* zincblende InAs, Li atom occupying an In lattice site (Li_In), charge state -2: GGA-PBEsol (remark: the host's gap nearly or wholly closes in this functional) Li self-force constant (same in all directions) 3.5 eV/Å²